First-principles data

- Hf₂Zr₄C₃P₃ (C2/c, monoclinic): r2SCAN plasma frequency ω_p 4.17 eV, √⟨v_F²⟩ 5.01 ×10⁵ m/s, λ × ρ_0 14.6 ×10⁻¹⁶ Ω m², ω_p,min 1.80 eV, max. plasma freq. 4.95 eV, ρλ along the most favorable axis 10.3 ×10⁻¹⁶ Ω m²